DFT results

KAcS<sub>2</sub> (Fd-3m, cubic) was studied in r2SCAN+rVV10, where its atomic volume equals 30.5 Å^3/atom.